Calculated properties

Crystal  Symmetry  Theory  Result
Sc4SiTe3  Pm-3m  MACE-MPA-0 (machine-learned potential)  isotropic shear modulus μ (Hill approximation) 38.26 GPa; E_VRH 95.26 GPa; elastic tensor component C11 149.9 GPa; elastic tensor component C12 18.41 GPa; elastic tensor component C44 26.19 GPa; isotropic Poisson ratio (VRH) 0.245
GaBPAs  R3m  PET-MAD-S 1.6 (machine-learned potential)  isotropic shear modulus μ (Hill approximation) 74.78 GPa; E_VRH 180.9 GPa; elastic tensor component C11 202.6 GPa; elastic tensor component C12 52.11 GPa; elastic tensor component C13 43.14 GPa; elastic tensor component C33 254.6 GPa